{"formula": "MnFe₅GeGa", "sg": "Amm2", "xc": "HSE06", "net spin moment [μ_B/atom]": 2.3}
{"formula": "NdSF(001) slab", "sg": "P4/nmm", "case": "13.6 Å film", "xc": "HSE06", "net spin moment [μ_B/atom]": 1.0}
{"formula": "Fe3Co2Ni", "sg": "P3m1", "case": "(11-20) surface, 7.3 Å film", "xc": "LDA", "remark": "not the ground state", "net spin moment [μ_B/atom]": 1.9}
{"formula": "CdNiF₄(100) slab", "sg": "Cmmm", "case": "10.4 Å film", "xc": "vdW-DF2", "net spin moment [μ_B/atom]": 0.3}
{"formula": "DyCd", "sg": "Pm-3m", "xc": "PBEsol", "net spin moment [μ_B/atom]": 2.3}
{"formula": "silver nickel oxide", "case": "slab model of the (100) surface, about 10 Å thick (on the ordered crystal's own axes), with Se for the outermost O", "xc": "r2SCAN", "net spin moment [μ_B/atom]": 0.3}
{"formula": "RbVBr₃", "case": "slab model of the (10-10) surface, about 13 Å thick, with K for the outermost Rb", "xc": "HSE06", "net spin moment [μ_B/atom]": 0.6}
{"formula": "FeRh₂Al₈", "case": "slab model of the (001) surface, about 11 Å thick (on the ordered crystal's own axes), with In for the outermost Al", "xc": "SCAN+rVV10", "remark": "doubtful", "net spin moment [μ_B/atom]": 0.1}
{"formula": "Nb2MnRu3", "sg": "P4/mmm", "xc": "AM05", "net spin moment [μ_B/atom]": 0.7}
{"formula": "IrCo₂", "sg": "P-6m2", "xc": "r2SCAN", "remark": "not the ground state", "net spin moment [μ_B/atom]": 1.4}
{"formula": "Mn4ZnGaC2", "sg": "P-6m2", "case": "(11-20) surface, 4.3 Å film", "xc": "HSE06", "net spin moment [μ_B/atom]": 1.6}
{"formula": "CsRbPuO₂Br₄", "sg": "Cm", "xc": "TASK", "net spin moment [μ_B/atom]": 0.2}
{"formula": "MnPd₅", "sg": "C2/m", "xc": "PBEsol+SOC", "remark": "not the ground state", "net spin moment [μ_B/atom]": 0.8}
{"formula": "BaCrS2", "sg": "P4/nmm", "case": "(001) surface, 9.0 Å film", "xc": "PBEsol", "net spin moment [μ_B/atom]": 1.0}
{"formula": "Ba3FeC4", "sg": "P-1", "xc": "WC", "net spin moment [μ_B/atom]": 0.1}
{"formula": "GdPtP", "case": "slab model of the (11-20) surface, about 10 Å thick, with Y for the outermost Gd", "xc": "PBEsol+U+D3(BJ)", "net spin moment [μ_B/atom]": 1.4}